* unsupported (112) thin film of I41/amd anatase TiO2 with a thickness of 6 metal-atom layers, with 1 × (2 N in place of 3 O) per side per cell, in-plane cell area 29 Å²: LDA on r²SCAN+rVV10 geometries (remark: not checked against measurements; these methods wrongly put other TiO2 phases below rutile) energy relative to the bulk rutile (P42/mnm) phase and free NH3 and H2O at 0 K 1136.5 meV per cation, energy of the crystal that it was cut from relative to the bulk rutile (P42/mnm) phase -35.8 meV per cation